First-principles data

When the point defect Ca_Sn in tetragonal rutile SnO2 (charge 0, spin 1, about C2v symmetry, nucleus: Ca with 6 O at 2.17 to 2.38 Å, part of the defect, 2.38 Å from the atom with the most spin) is calculated with DFT-HSE06 (remark: the isotropic part lacks core polarization), the ⁴³Ca hyperfine tensor eigenvalue of smallest absolute value is 2.22 MHz, the ⁴³Ca principal hyperfine constant A_2 (middle in magnitude) is 2.31 MHz and the largest principal ⁴³Ca hyperfine interaction constant by absolute value is 2.51 MHz. We ran DFT-HSE06 on a nearest-neighbor S_N–Ca_Ga pair in wurtzite GaN (charge +1, spin 1/2, about Cs symmetry, nucleus: Ca with 4 N at 2.18 to 2.53 Å and 1 S at 2.53 Å, part of the defect, 2.22 Å from the atom with the most spin) (remark: the isotropic part lacks core polarization) and found that its ⁴³Ca hyperfine tensor eigenvalue of smallest absolute value is -4.11 MHz, its ⁴³Ca principal hyperfine constant A_2 (middle in magnitude) is -4.38 MHz and its largest principal ⁴³Ca hyperfine interaction constant by absolute value is -27.8 MHz. We ran DFT-HSE06 on a nearest-neighbor Sn_Ga–Ca_Ga pair in beta-Ga2O3 (space group C2/m, #12) (charge +1, spin 1/2, on the Ga site with 6 O at a mean 2.00 Å and the Ga site with 6 O at a mean 2.00 Å, about C1 symmetry, nucleus: Ca with 6 O at 2.12 to 2.32 Å, part of the defect, 2.3 Å from the atom with the most spin) (remark: the isotropic part lacks core polarization) and found that its ⁴³Ca hyperfine tensor eigenvalue of smallest absolute value is 1.05 MHz, its ⁴³Ca principal hyperfine constant A_2 (middle in magnitude) is 2.58 MHz and its largest principal ⁴³Ca hyperfine interaction constant by absolute value is 2.64 MHz. When Ca on Y's site next to a vacancy of O in cubic Y2O3 (space group Ia-3) (charge 0, spin 1/2, on the Y site with 6 O at a mean 2.28 Å, about C1 symmetry, nucleus: Ca with 5 O at 2.27 to 2.36 Å, part of the defect, 4.22 Å from the atom with the most spin) is calculated with DFT-HSE06 (remark: the isotropic part lacks core polarization), the ⁴³Ca hyperfine tensor eigenvalue of smallest absolute value is -18.0 MHz, the ⁴³Ca principal hyperfine constant A_2 (middle in magnitude) is -18.0 MHz and the largest principal ⁴³Ca hyperfine interaction constant by absolute value is -25.1 MHz.